First-principles data

Task: estimate the DFT-r2SCAN result for Ge-doped Σ13 (31-40)[0001] symmetric tilt grain boundary in hcp Ru (solute on the most highly compressed Ru site, 0.83 nm² of boundary per solute atom) (remark: this method missed its lab check).
Answer: segregation energy relative to a substitutional site in bulk Ru (negative = favorable segregation) -0.79 eV